Computed values

Crystal & Symmetry & Case & Theory & Result & experiment \\
\hline
BaAsSe3 & P21/c & - & r2SCAN+rVV10 & ΔEf -1.05 eV atom⁻¹ & - \\
GaAs:Zn ([Zn] = 10^19.7 cm⁻³, growth temperature 650 °C, anion share 0.6) & - & - & VASP (PBEsol with hybrid band edges) & log10 hole carrier concentration (cm-3) 19.68; log10 of the compensating charge concentration in cm⁻³ 17.87; log₁₀ of the solubility C_sol in cm⁻³ 19.74; supersaturation of the dopant -0.0150 eV & - \\
GaPdSr & Pnma & - & DFT-r2SCAN & ΔEf -0.68 eV atom⁻¹ & - \\
ThCr2Si2-type Rh2BaAs2 & I4/mmm & (001) surface plane & PET-MAD (on structures that it relaxed, not DFT) & MLIP activation barrier Ea for N2 dissociation from the gas phase at MLIP-optimized geometries 3.75 eV; N2 dissociation barrier from the adsorbed state, with energies and relaxed structures from a machine-learned interatomic potential 4.13 eV & - \\
Sn2OSe & Pnma & - & DFT-r2SCAN & mean atomic volume 23.3 A^3/atom & - \\
MoMgO3 & C2/m & - & DFT-r2SCAN & ΔEf -2.31 eV atom⁻¹ & - \\
Pt/Ru(0001) at −1% strain, 400 °C, 10000 Pa & - & - & VASP (RPBE) & energy change of the most favourable swap with the second atomic layer 0.53 eV; O + H reaction barrier 0.96 eV; forward activation energy of the OH + H step 0.57 eV; cleaning time (log10 of the value in seconds) -3.87 & - \\
Si: the Si(001) surface with 1 Br, 1 Cl, 1 Si and 1 H added, structure d3ad27 & - & - & our DFT code (PBEsol) & energy difference ΔE with respect to the starting configuration -0.72 eV & - \\
HfAgGa & P-6m2 & (10-12) surface & DFT-r2SCAN & surface energy σ 1.53 J/m^2 & - \\
Br|Ge2Si3|H at +1% strain with 25×10¹² electrons per cm² & - & - & DFT-r2SCAN & Stark contribution to the band-gap shift 182 meV; capacitive equivalent oxide thickness (CET) 1.57 nm & - \\
Au(111) surface under +2% strain at 300 °C and 100 Pa & - & - & VASP (RPBE) & energy change of the most favourable swap with the second atomic layer 0.00 eV; O + H reaction barrier 0.77 eV; forward activation energy of the OH + H step 0.31 eV & - \\
PbI2 & P-3m1 & - & an optimally tuned hybrid with spin-orbit coupling & computed band gap 2.37 eV & band gap = 2.55 eV (2H, series limit of Wannier exciton lines, optical absorption) \\
Na2CoIrS4 & P2/m & (111) surface, no spin & r2SCAN+rVV10 & E_vac − E_VBM 4.47 eV & - \\
GaN: GaN with 1 Al and 2 H added, and 1 Ga removed, in charge state +2, structure ab38fd & - & - & our DFT code (PBEsol) & energy difference ΔE with respect to the starting configuration -0.03 eV & - \\
Pd15Ca3Sb2 & P4/mmm & - & DFT-r2SCAN & mean atomic volume 16.8 A^3/atom & - \\
Cr2CdAgO8 & C2/m & - & r2SCAN+U & magnetization M 0.00 μB/atom & - \\
UOS & P4/nmm & - & r2SCAN, with faces that PET-OMat relaxed and DFT didn't & nanoparticle formation energy at a size of 5 nm, from slabs relaxed only with a machine-learned interatomic potential -2.710 eV atom⁻¹ & - \\
SiO2: α-quartz with 1 C, 1 Na and 1 O added, in charge state +1, structure 3c97b1 & - & - & our DFT code (PBEsol) & energy difference ΔE with respect to the starting configuration 0.26 eV & - \\
Al2Ga2SeS5 & P2/m & - & G0W0@r2SCAN & computed QP gap at the G0W0 level 2.98 eV & - \\
K2BaPo2 & P-3m1 & (01-11) surface & r2SCAN+rVV10 & surface energy σ 0.26 J/m^2 & - \\
ThPbF8 & I-4 & - & DFT-HSE06 & computed minimum direct band gap 5.18 eV & - \\
OsLaGe & P4/nmm & (001) surface plane & DFT-r2SCAN & surface energy σ 0.42 J/m^2 & - \\
MoY6O12 & R-3 & - & DFT-r2SCAN & magnetization M 0.00 μB/atom & - \\
CuBeBr3 & P2221 & Se on Br's site & r2SCAN+rVV10, against HSE06's band edges & acceptor level above the VBM 1.66 eV; deepest defect level measured from the nearest band edge 1.66 eV & - \\